At the GW (G0W0 from r²SCAN) level, orthorhombic Ca3AsN (start: r²SCAN) shows a calculated band gap of 2.11 eV.
In the lab, Cs2Cd3Te4 (phase not stated) shows a band gap of 2.5 eV. At the HSE level, Cs2Cd3Te4 (space group P4_2/mcm) shows a calculated band gap of 2.08 eV.
According to r²SCAN, CoMn2NbO6 (space group R3) has a calculated band gap of 0.13 eV.
According to G0W0 with spin-orbit coupling, Ba2Bi2O2Se3 (space group C2/m) has a calculated band gap of 1.76 eV.